Calculated properties

[RPBE on rescaled r²SCAN geometries] nickel monoaluminide (space group No. 221), H interstitial migration (remark: not checked against measurements): migration barrier for diffusion in three dimensions (without zero-point energy) = 0.49 eV, migration barrier for diffusion in three dimensions (with zero-point energy from r2SCAN) = 0.50 eV
[r²SCAN+rVV10 on rescaled r²SCAN geometries] ruthenium metal (space group No. 194), F interstitial migration (remark: not checked against measurements; reaching this path from the most stable site may cost more): migration barrier for diffusion in three dimensions (without zero-point energy) = 0.96 eV, migration barrier for diffusion in three dimensions (with zero-point energy from r2SCAN) = 0.94 eV
[r²SCAN] molybdenum (space group No. 229), B interstitial migration (remark: this method missed its lab check on diffusivities): migration barrier for diffusion in three dimensions (without zero-point energy) = 1.28 eV, migration barrier for diffusion in three dimensions (with zero-point energy) = 1.24 eV
[r²SCAN+rVV10 on rescaled r²SCAN geometries] rhodium metal (space group No. 225), P interstitial migration (remark: not checked against measurements; the small cell strains the saddle, raising its energy): migration barrier for diffusion in three dimensions (without zero-point energy) = 2.17 eV, migration barrier for diffusion in three dimensions (with zero-point energy from r2SCAN) = 2.15 eV